Simulation summary

According to optB86b-vdW, CoPd₂NiGe₄ (Pm) has an electronic density of states near the Fermi level (within about 0.2 eV) of 0.326 states/eV per atom.

At the PBEsol level, SrFe₂ZrO₆ (Imm2) (+1% isotropic strain within the (001) plane) shows an electronic density of states near the Fermi level (within about 0.2 eV) of 0.540 states/eV per atom, a spin polarization near the Fermi level of -74.21 %, a largest local spin magnetic moment μ_spin of 2.626 Bohr magnetons, a strain-induced change in total energy of 1.441 meV per atom and a mean biaxial stress (tension positive) of 2.393 GPa.

According to optB88-vdW, an atomically thin sheet of FeBr₂ (remark: doubtful) has an electronic density of states near the Fermi level (within about 0.2 eV) of 1.020 states/eV per atom.

At the vdW-DF-C09 level, TaMnB₂ (Amm2) (-0.75% isotropic strain within the (010) plane) shows an electronic density of states near the Fermi level (within about 0.2 eV) of 0.555 states/eV per atom, a ⟨v_F⟩ of 3.116 10⁵ m/s, a spin polarization near the Fermi level of 33.75 % and a largest local spin magnetic moment μ_spin of 1.534 Bohr magnetons.

According to PBE, TiW2TaSi4 (Pmm2) has an electronic density of states near the Fermi level (within about 0.2 eV) of 0.399 states/eV per atom.

According to WC, ordered Hf₀.₆Zr₀.₄N (R-3m) has an electronic density of states near the Fermi level (within about 0.2 eV) of 0.333 states/eV per atom.

At the PBE level, Zr₂NbCN₂ (I4mm) shows an electronic density of states near the Fermi level (within about 0.2 eV) of 0.305 states/eV per atom.

At the r²SCAN level, ordered Cu₃Sn₀.₅Ge₀.₅ (Pmm2) shows an electronic density of states near the Fermi level (within about 0.2 eV) of 0.244 states/eV per atom.

According to LDA, CrB-type SrSi (+1.2% isotropic strain within the (100) plane) has an electronic density of states near the Fermi level (within about 0.2 eV) of 0.393 states/eV per atom.

According to MS2, HfTaO₄ (P4/mmm) has an electronic density of states near the Fermi level (within about 0.2 eV) of 0.730 states/eV per atom.

According to PBEsol, L12 NaPb₃ has an electronic density of states near the Fermi level (within about 0.2 eV) of 0.499 states/eV per atom.

According to PBE, TaVMoSi₆ (P2) (-1.2% isotropic strain within the (001) plane) has an electronic density of states near the Fermi level (within about 0.2 eV) of 0.377 states/eV per atom, a strain-induced change in total energy of 5.675 meV per atom and a mean biaxial stress (tension positive) of -5.632 GPa.